DFT results

When Sr3Te4O11 in P-1 is calculated with r2SCAN + SOC, the VB spin splitting is 0.00 meV, the linear-in-k valence-band spin-splitting parameter is 0.00 eV Å, the spin splitting ΔCB is 0.00 meV and the conduction band spin splitting parameter αc is 0.00 eV Å.

When Li2Pd(OH)6 in P-3, trigonal is calculated with r2SCAN + SOC, the VB spin splitting is 0.00 meV, the linear-in-k valence-band spin-splitting parameter is 0.00 eV Å, the spin splitting ΔCB is 0.00 meV and the conduction band spin splitting parameter αc is 0.00 eV Å.

We ran r2SCAN + SOC on CsRbK2OCl2 in I4mm, tetragonal and found that its VB spin splitting is 0.00 meV and its spin splitting ΔCB is 0.00 meV.

When Tl2OsO2F4 in C2/m, monoclinic is calculated with r2SCAN + SOC, the VB spin splitting is 0.00 meV, the linear-in-k valence-band spin-splitting parameter is 0.00 eV Å, the spin splitting ΔCB is 0.00 meV and the conduction band spin splitting parameter αc is 0.00 eV Å.

When WMoSe2S2 in P3m1, trigonal is calculated with r2SCAN + SOC, the VB spin splitting is 440 meV and the spin splitting ΔCB is 3 meV.

We ran r2SCAN + SOC on CaAgF3 in Pnma, orthorhombic and found that its VB spin splitting is 0.00 meV, its linear-in-k valence-band spin-splitting parameter is 0.00 eV Å, its spin splitting ΔCB is 0.00 meV and its conduction band spin splitting parameter αc is 0.00 eV Å.

We ran r2SCAN + SOC on Bi2GeO5 in Cmc2_1, orthorhombic and found that its VB spin splitting is 1 meV, its linear-in-k valence-band spin-splitting parameter is 0.09 eV Å, its spin splitting ΔCB is 4 meV and its conduction band spin splitting parameter αc is 0.16 eV Å.

We ran r2SCAN + SOC on K6PdAs2 in R-3m, rhombohedral and found that its VB spin splitting is 0.00 meV, its linear-in-k valence-band spin-splitting parameter is 0.00 eV Å, its spin splitting ΔCB is 0.00 meV and its conduction band spin splitting parameter αc is 0.00 eV Å.

We ran r2SCAN + SOC on K4SrU3O12 in Im-3m and found that its VB spin splitting is 0.00 meV, its linear-in-k valence-band spin-splitting parameter is 0.00 eV Å, its spin splitting ΔCB is 0.00 meV and its conduction band spin splitting parameter αc is 0.00 eV Å.

When Rb3NaPb4 in Cmcm, orthorhombic is calculated with r2SCAN + SOC, the VB spin splitting is 0.00 meV, the linear-in-k valence-band spin-splitting parameter is 0.00 eV Å, the spin splitting ΔCB is 0.00 meV and the conduction band spin splitting parameter αc is 0.00 eV Å.

When Tl3ThF7 in Cmcm, orthorhombic is calculated with r2SCAN + SOC, the VB spin splitting is 0.00 meV, the linear-in-k valence-band spin-splitting parameter is 0.00 eV Å, the spin splitting ΔCB is 0.00 meV and the conduction band spin splitting parameter αc is 0.00 eV Å.

We ran r2SCAN + SOC on K2ThCl6 in P2_1/c, monoclinic and found that its VB spin splitting is 0.00 meV, its linear-in-k valence-band spin-splitting parameter is 0.00 eV Å, its spin splitting ΔCB is 0.00 meV and its conduction band spin splitting parameter αc is 0.00 eV Å.

We ran r2SCAN + SOC on Cs4MgCdPb2 in C2/m, monoclinic and found that its VB spin splitting is 0.00 meV, its linear-in-k valence-band spin-splitting parameter is 0.00 eV Å, its spin splitting ΔCB is 0.00 meV and its conduction band spin splitting parameter αc is 0.00 eV Å.

When W2MoSe2S4 in P-6m2, hexagonal is calculated with r2SCAN + SOC, the VB spin splitting is 0.00 meV and the spin splitting ΔCB is 26 meV.

When NaInThCl6 in P-31c, trigonal is calculated with r2SCAN + SOC, the VB spin splitting is 0.00 meV, the linear-in-k valence-band spin-splitting parameter is 0.00 eV Å, the spin splitting ΔCB is 0.00 meV and the conduction band spin splitting parameter αc is 0.00 eV Å.

When Na2CeGeSe4 in P2/m, monoclinic is calculated with r2SCAN + SOC, the VB spin splitting is 0.00 meV, the linear-in-k valence-band spin-splitting parameter is 0.00 eV Å, the spin splitting ΔCB is 0.00 meV and the conduction band spin splitting parameter αc is 0.00 eV Å.